Formula	Case	Method	Remark	Binding energy Eb referenced to an isolated H atom, positive for a bound state, with the defect charge unchanged at +1 [eV]	Binding energy (positive if bound) relative to a free H atom (Fermi level at mid-gap of monoclinic HfO2) [eV]
H-decorated V_O near the interface between the (001) face of monoclinic HfO2 and amorphous SiO2	d = 0.5 Å from interface 2 into m-HfO2	r2SCAN	one site in one model; includes a wider rearrangement of the stack; not checked against measurements	3.55	3.34